Calculated properties

[PBE+U] tetragonal Al12CuGd2 (space group P4/nbm): total magnetic moment per atom = 0.00 μB per atom
[DFT-r2SCAN] Sb4SeTe5 (space group P1), +1% biaxial strain in the (010) plane, other dimensions held: calculated Eg^dir = 0.318 eV
[PBE+SOC] L12 AgAu3 (space group Pm-3m), +1% biaxial strain in the (001) plane: mean atomic volume = 17.8 Å3/atom
[DFT-PBEsol] monoclinic NbTaO5 (space group C2/m), under 3 GPa: distance from O to its farthest first-shell neighbor = 2.156 angstrom, (V − V0)/V0 = -1.336 %
[DFT-PBEsol] hexagonal ZnHgS2 (space group P63mc), +1.6% uniaxial strain parallel to [11-20]: mean atomic volume = 22.2 Å3/atom
[PBEsol+D3] Ba2Zn3As2O2 (space group I4/mmm), -1.5% biaxial strain in the (100) plane: mean atomic volume = 17.8 Å3/atom
[DFT-r2SCAN] monoclinic Ge2CO6 (space group C2): hole effective mass (harmonic mean over directions) = 3.484 m_0, modulus of rigidity (Hill average) = 44.50 GPa, E_Hill = 112.9 GPa, Hill-averaged Poisson ratio = 0.269, longitudinal sound velocity vl (polycrystalline) = 5.778 km/s
[PBE+U] tetragonal VNiLiF6 (space group P42nm): cell parameter a = 4.703 angstrom, unit-cell edge length c = 9.260 angstrom
[DFT-PBEsol] hexagonal Ni10ZrBa (space group P6/mmm), +2% isotropic strain within the (0001) plane: total magnetic moment per atom = 0.27 μB per atom
[PW91] trigonal CoIr2Ru3 (space group P-3m1), +0.75% uniaxial strain parallel to [0001]: calculated energy gap = 0.00 eV
[PET-OMAD-S+D3(BJ) (machine-learned potential)] rhombohedral Al2In3As5 (space group R3m), -1% isotropic strain within the (0001) plane: mean atomic volume = 24.9 Å3/atom
[PET-MAD-S 1.6 (machine-learned potential)] In2PAs (space group Cm): E_form = -0.38 eV atom⁻¹
[vdW-DF-C09] monoclinic Hf3SiO8 (space group P2/m), under 10 GPa: hole effective mass (harmonic mean over directions) = 1.936 m_0
[PET-OMAD-S (machine-learned potential)] ScCu3Se3 (space group R-3): mean atomic volume = 17.8 Å3/atom
[LDA (VWN)] TaIrCo2 (space group P4/mmm): density of states N(E) averaged over approximately EF ± 0.2 eV = 0.814 states/eV per atom, mean Fermi speed = 3.166 10⁵ m/s
[optB88-vdW] rhombohedral graphite (C) (space group R-3m), started as R-3m (form 1): modulus of rigidity (Hill average) = 119.9 GPa, E_Hill = 290.6 GPa, energy per atom referenced to the P63/mmc structure = -0.27 meV/atom, Hill-averaged Poisson ratio = 0.211; vs observed: C (diamond, Fd-3m): shear modulus 534.3 GPa (Brillouin scattering), Young's modulus 1140 GPa (indenter), Poisson's ratio 0.07 (298 K)
[DFT-PBEsol] tetragonal Hg2TeS (space group P4/mmm): E_form = 0.00 eV atom⁻¹
[PET-OMat-S (machine-learned potential)] tetragonal Al4YN5 (space group I4/mmm): E_form = -1.12 eV atom⁻¹
[PET-OMAD-S (machine-learned potential)] orthorhombic AlYN2 (space group Ima2): E_form = -1.29 eV atom⁻¹
[PET-MAD-S 1.6 (machine-learned potential)] cubic perovskite MgRbF3: E_form = -3.57 eV atom⁻¹
[r²SCAN+rVV10] trigonal Al2Ta3HfC2 (space group P3m1): calculated energy gap = 0.00 eV
[DFT-PBE] willemite-II Si3N4 (space group I-43d), +1% (111) biaxial strain, out-of-plane dimension fixed (remark: doubtful): hole effective mass (harmonic mean over directions) = 1.329 m_0, E_strain = 3.695 meV/atom
[GW (G0W0@PBE)] tetragonal RbCsCl2 (space group P4/mmm): calculated Eg^dir = 7.602 eV
[DFT-PBEsol] trigonal Ga2Al3YN6 (space group P3m1), -1.2% isotropic strain within the (0001) plane: E_strain = 4.874 meV/atom, ⟨σ∥⟩ (tension positive) = -6.908 GPa